Task: estimate the r²SCAN result for germanium at the yttrium position neighboring germanium at the yttrium position in cubic yttrium oxide (charge state 0, Y site with 6 O neighbours at 2.25–2.33 Å and Y site with 6 O neighbours at 2.28 Å) (remark: such values missed their lab check).
Answer: initial-state O 1s core-level binding-energy shift relative to the perfect crystal (single atom 1.6 Å from the defect center, lower value of the 2 inequivalent sites at that distance) 0.13 eV, initial-state ΔE$_B$(O 1s) w.r.t. perfect crystal (one atom at r = 1.6 Å from defect center, higher-valued of 2 site types at this r) 0.49 eV, O 1s XPS binding energy shift from the pristine host (initial-state approximation, one atom 2.5 Å away from the defect center) 1.06 eV, O 1s XPS binding energy shift from the pristine host (initial-state approximation, one atom 2.7 Å away from the defect center) 1.10 eV, O 1s XPS binding energy shift from the pristine host (initial-state approximation, one atom 3.0 Å away from the defect center) 0.27 eV and O 1s XPS binding energy shift from the pristine host (initial-state approximation, one atom 3.2 Å away from the defect center) -0.68 eV

Task: estimate the r²SCAN result for F on O's site next to La on Al's site in alpha-Al2O3 [R-3c] (charge -1) (remark: such values missed their lab check).
Answer: O 1s XPS binding energy shift from the pristine host (initial-state approximation, one atom 3.1 Å away from the defect center) -0.43 eV, O 1s XPS binding energy shift from the pristine host (initial-state approximation, one atom 3.2 Å away from the defect center) -0.73 eV, O 1s XPS binding energy shift from the pristine host (initial-state approximation, one atom 3.4 Å away from the defect center) -0.91 eV, O 1s XPS binding energy shift from the pristine host (initial-state approximation, one atom 3.6 Å away from the defect center) -0.32 eV and O 1s XPS binding energy shift from the pristine host (initial-state approximation, one atom 4.4 Å away from the defect center) -0.66 eV

Task: estimate the r²SCAN result for nitrogen at the oxygen position neighboring yttrium at the hafnium position in ordered Hf$_{0.5}$Zr$_{0.5}$O$_2$ [Pc] (polar orthorhombic, layer-by-layer Hf/Zr ordering on (001), defect charge 0, O site (nearest neighbors: 2 Zr at 2.04–2.16 Å, 1 Hf at 2.13 Å)) (remark: such values missed their lab check).
Answer: O 1s XPS binding energy shift from the pristine host (initial-state approximation, one atom 3.1 Å away from the defect center) -0.27 eV, O 1s XPS binding energy shift from the pristine host (initial-state approximation, one atom 3.3 Å away from the defect center) -0.08 eV, O 1s XPS binding energy shift from the pristine host (initial-state approximation, one atom 3.5 Å away from the defect center) -0.13 eV, O 1s XPS binding energy shift from the pristine host (initial-state approximation, one atom 3.8 Å away from the defect center) -0.15 eV, O 1s XPS binding energy shift from the pristine host (initial-state approximation, one atom 4.2 Å away from the defect center) 0.08 eV and O 1s XPS binding energy shift from the pristine host (initial-state approximation, one atom 5.6 Å away from the defect center) 0.27 eV